Calculated properties

* bare Cu(111), surface Cu atom (bonded to H and 9 Cu, and to B of the adsorbate; 0.1 Å above the adsorbate-free surface's top heavy atom; one of 3 alike) beside intact adsorbed BH3, coverage 1.14 per nm²: r²SCAN ΔSCF on r²SCAN+rVV10 geometries (remark: its lab check passed, but had no case like this) Fermi-referenced Cu 2p3/2 XPS binding energy calibrated to a single measured peak 932.84 eV, binding energy offset of the copper 2p3/2 photoemission peak from the substrate's own peak 0.03 eV, initial-state term of ΔEB(Cu 2p3/2) relative to the substrate line 0.12 eV, Cu 2p3/2 XPS shift due to final-state effects, measured from the substrate's own peak -0.09 eV